First-principles data

Formula & System & Functional & Remark & Electromechanical coupling kt² [%] \\
\hline
wurtzite ZnO co-doped with Li (16.7% of cation sites) and Al (16.7% of cation sites) & fully relaxed Zn₃₂Li₈Al₈O₄₈ supercell, one special quasi-random structure & DFT-PBEsol & not checked against measurements & 9.0 \\
wurtzite AlN co-doped with Mg (16.7% of cation sites) and Zr (16.7% of cation sites) & (0001) film, biaxial strain ε = +3%, one quasi-random cation arrangement in an Al₃₂Mg₈Zr₈N₄₈ cell & DFT-PBEsol & the same calculation in r2SCAN+rVV10 missed its lab check & 40.4 \\
Ga₀.₇₅Sc₀.₂₅N (wurtzite), Y content 16.7% of cation sites & fully relaxed Ga₂₈Sc₁₂Y₈N₄₈ supercell, one special quasi-random structure & DFT (r2SCAN) & not checked against measurements & 15.7 \\
wurtzite Al0.67Sc0.33N with La on 16.7% of the cation sites & (0001) film at -3% biaxial strain, one quasi-random Al24Sc16La8N48 cell & DFT-PBEsol & the same calculation in r2SCAN+rVV10 missed its lab check & 8.7 \\
wurtzite GaN with Sc on 50% of the cation sites & (0001) film at -3% biaxial strain, one quasi-random Ga24Sc24N48 cell & DFT (LDA) & not checked against measurements & 8.2 \\
GaN (wurtzite), Y content 8.33% of cation sites & (0001) film, biaxial strain ε = +2%, one quasi-random cation arrangement in a Ga₄₄Y₄N₄₈ cell & DFT-PBEsol & not checked against measurements & 5.8 \\
hexagonal wurtzite Al₀.₇₅Sc₀.₂₅N with a cation-site Ca fraction of 4.17% and an anion-site O fraction of 4.17% & fully relaxed Al₃₄Sc₁₂Ca₂N₄₆O₂ supercell, one special quasi-random structure & DFT-PBEsol & the same calculation in r2SCAN+rVV10 missed its lab check & 18.5 \\
wurtzite AlN doped with Si (6.25% of cation sites), charge-compensated by cation vacancies (2.08% of cation sites) & (0001) film, biaxial strain ε = -2%, one quasi-random cation arrangement in an Al₄₄Si₃N₄₈ cell & DFT-PBEsol & the same calculation in r2SCAN+rVV10 missed its lab check & 4.4 \\